Computed values

| formula | case | method | remark | zero-point correction to ΔEr, infinitely separated reactants to product [eV] |
|---|---|---|---|---|
| bare (001) surface of monoclinic HfO2 | etch step *HfCl2 + HCl(g) → *HfCl2-Cl + H (on 1 O), where Cl is shared with Hf (HCl splitting its H-Cl bond; once the site has reacted with 2 HCl), 1.06 nm² cell | r2SCAN+rVV10 | the surface is metastable, as it has a lower form | 0.14 |